At the DFT-LDA level, CoAuSi₂ (cobalt gold silicide) (Pmn2₁) shows a mean density of states in a window of roughly ±0.2 eV centred on EF of 0.349 states/eV per atom.
At the DFT (r2SCAN) level, CsCl-type MgY shows a mean density of states in a window of roughly ±0.2 eV centred on EF of 1.135 states/eV per atom and a Fermi-surface average of vF of 3.452 10⁵ m/s.
At the DFT-LDA level, ZrSiN₂ (Pmmn) shows a mean density of states in a window of roughly ±0.2 eV centred on EF of 0.208 states/eV per atom.
At the RPBE level, YScSb₄ (yttrium scandium antimonide) (Amm2) shows a mean density of states in a window of roughly ±0.2 eV centred on EF of 0.536 states/eV per atom.